DFT results

compound	space group	functional	width of hyperbolic range [eV]	mean interband ε2 from 800 to 2500 nm
hexagonal BaSrCu2	P-6m2	r2SCAN+rVV10	0.00	29
CaAuCd	Pnma	r²SCAN	0.00	35
tetragonal TiNb2In	P4/mmm	r²SCAN	0.00	44
CaY2Zn9	R-3m	r²SCAN	0.00	41
orthorhombic Cu4AgAl3	Pmma	r²SCAN	0.00	41
hexagonal ZrTiAs2	P63mc	r²SCAN	0.00	37
orthorhombic HgPdIr2O6	Cmmm	r²SCAN	0.04	9.8
TaNb3N	P2/m	r²SCAN	0.00	44
tetragonal La2Rh4SnGe3	P-4m2	r²SCAN	0.00	37
tetragonal SrCoSi	P4/nmm	r2SCAN+rVV10	0.00	21
tetragonal CuIn4	I4/mmm	r²SCAN	0.00	61
monoclinic Sr3Pt2Ga4	C2/m	r²SCAN	0.00	29